Computed values

bare (1̄11) surface of monoclinic ZrO₂, surface Zr atom (bonded to 6 O, and to Cl of the adsorbate; 1.4 Å below the adsorbate-free surface's top heavy atom) beside intact adsorbed SiMe3Cl, coverage 0.75 × 10¹⁴ cm⁻² by PBEsol ΔSCF on r2SCAN+rVV10 geometries (remark: its lab check passed, but had no case like this; its calibration, in a metal, may not carry over; at best metastable, as a reacted form is lower; less sure for a transition metal in a compound) => Zr 3d5/2 core ionization energy (relative to the vacuum level of the surface with no adsorbate, calibrated using one experimental peak) 186.51 eV